DFT results

Compound, Symmetry, System, Method, Remark, Result
LiSb₃O₈, No. 14, "neutral vacant O site (site 1 of 4), relative to the pure elements, supercell of 48 atoms", MACE-MPA-0 (machine-learned potential), -, formation energy 3.1 eV
ordered CoGa₀.₅Al₀.₅, -, "slab model of the (110) surface, ~8 Å thick, outermost Al replaced by Hf", SG4, -, density of states within about 0.2 eV of the Fermi level 0.576 states/eV per atom
Ca₃Ni₄Cu₄, No. 121, "Fe incorporated on the Cu sublattice, 1-in-12 replacement", HSE06, -, density of states within about 0.4 eV of the Fermi level 0.281 states/eV per atom; spin polarisation near the Fermi level -7.66 %; net spin moment of the cell 5.245 μB; largest spin moment on one atom 3.252 μB
SrBeF₄ (strontium tetrafluoroberyllate), No. 14, "Li incorporated on the Be sublattice, 1-in-8 replacement", r2SCAN+D3(BJ)-ATM, doubtful: it includes the strain energy of another functional's geometry, substitution energy 5.6 eV
CuBi, -, "Ge incorporated on the Bi sublattice (11-fold site) in a sheet, 1-in-16 replacement", optB88-vdW, doubtful, work function 3.9 eV
Pb₃Cd₃S₅Se, No. 1, "neutral vacant Cd site (site 2 of 3), calculated in a cell of 24 atoms", r2SCAN, -, mean outward shift of the defect site's first shell of neighbours 0.184 Å; largest shift of a host atom 0.326 Å
BaMnF₄ (barium manganese tetrafluoride), No. 36, "(010) surface, d_slab = 7.5 Å", LDA+U, not the ground state; doubtful: it includes the strain energy of another functional's geometry, surface energy 0.5 J/m2
ordered TiPtS₀.₅Se₃.₅, No. 156, "Sb incorporated on the Se sublattice (site 6 of 7), 1-in-21 replacement", rVV10, -, density of states within about 0.4 eV of the Fermi level 0.396 states/eV per atom